Calculated properties

Task: estimate the PBEsol result for CdHg₂Se₃(010) (space group No. 9) (film thickness 13.0 Å).
Answer: surface formation energy 0.3 J m-2

Q: What does r²SCAN give for the neutral In vacancy (V_In) (12-fold site) in In₅NiY₃ (space group No. 157) (27-atom simulation cell)?
A: The average nearest-neighbor outward relaxation at the defect site is -0.030 angstrom and the largest atomic shift in the host crystal is 0.169 angstrom.

Q: What does PBEsol give for CaY₂Zn₂(101) (space group No. 127) (film thickness 11.8 Å)?
A: The density of electronic states g(E) within roughly 0.2 eV on either side of the Fermi level is 1.200 states/eV per atom.

Q: What does optB88-vdW give for a (110) slab of Ge₄IrPt (thickness ≈ 8 Å, Pd substituted for the outermost Ir)?
A: The density of electronic states g(E) within roughly 0.2 eV on either side of the Fermi level is 0.402 states/eV per atom.

Task: estimate the HSE06 result for a neutral Sb interstitial (Sbᵢ) in In₇P₆Sb (space group No. 1) (28-atom simulation cell).
Answer: calculated HOMO-LUMO gap 0.000 eV

Q: What does r2SCAN+SOC give for a neutral Nb interstitial in Nb2AuC (space group R-3m) (28-atom cell, from the pure elements) (remark: doubtful: it includes the strain energy of another functional's geometry)?
A: The formation enthalpy is 2.0 eV.

Q: What does r2SCAN+SOC give for the (10-10) surface of Mg3Y3Pd2Au (space group P-62m) (19.3 Å film)?
A: The surface formation energy is 1.2 J m-2.

Task: estimate the LDA result for LiLuS₂ (space group No. 141).
Answer: electron band mass 0.32 m0